Calculated properties

| Formula | Symmetry | System | Method | Remark | Result |
|---|---|---|---|---|---|
| SnZrF6 | - | freestanding sheet, biaxial in-plane strain ε = +1% | PET-OMat-S+D3(BJ) (machine-learned potential) | - | strain energy per atom 1.001 meV per atom; average in-plane stress (tensile positive) 0.598 N/m |
| Sr2ZrTiO6 | Fm-3m | uniaxial [111] strain of +3% | DFT-PBEsol | - | strain energy per atom 7.350 meV per atom; axial stress under uniaxial loading (tensile positive) 6.034 GPa |
| indium(III) nitride | F-43m | uniaxial [111] strain of +1% | DFT (LDA) | - | strain energy per atom 1.020 meV per atom; axial stress under uniaxial loading (tensile positive) 2.094 GPa |
| Ga2Al2N2AsP | P2 | biaxially strained by +1% in the (001) plane | MACE-MPA-0 (machine-learned potential) | doubtful: it relaxed to a cell whose proportions differ from the given one's by over 8% | strain energy per atom 1.190 meV per atom; mean in-plane stress σ∥ (positive = tensile) 1.195 GPa |
| BaSrIn2O5 | Cc | uniaxial [100] strain of +0.5% | SevenNet-0 (machine-learned potential) | - | strain energy per atom 0.114 meV per atom; axial stress under uniaxial loading (tensile positive) 0.439 GPa |
| ScInN2 | R-3m | biaxially strained by +2% in the (10-10) plane | DFT-PBE | - | strain energy per atom 10.70 meV per atom; mean in-plane stress σ∥ (positive = tensile) 6.582 GPa |
| Co2AgPd | P-6m2 | uniaxial [1-100] strain of -1.6% | MACE-MPA-0 (machine-learned potential) | - | strain energy per atom 1.997 meV per atom; axial stress under uniaxial loading (tensile positive) -2.846 GPa |
| TiWSi4 | Amm2 | biaxially strained by +0.8% in the (001) plane | SevenNet-0 (machine-learned potential) | - | strain energy per atom 1.064 meV per atom; mean in-plane stress σ∥ (positive = tensile) 1.457 GPa |
| MgLu2S4 | Fd-3m | +3.6% biaxial strain in the (001) plane | DFT-PBEsol | - | strain energy per atom 12.85 meV per atom; mean in-plane stress σ∥ (positive = tensile) 2.453 GPa |
| α-quartz silicon dioxide | - | uniaxial [0001] strain of +1% | SevenNet-l3i5 (machine-learned potential) | - | strain energy per atom 0.357 meV per atom; axial stress under uniaxial loading (tensile positive) 0.856 GPa |
| Ti8C5 | R-3m | -0.75% uniaxial strain along [0001] | PET-OMAD-S (machine-learned potential) | - | strain energy per atom 0.570 meV per atom; axial stress under uniaxial loading (tensile positive) -1.609 GPa |
| ScTaCl8 | P2 | biaxially strained by +2% in the (001) plane | DFT-HSE06 | doubtful: it includes the strain energy of another functional's geometry | strain energy per atom -3.825 meV per atom |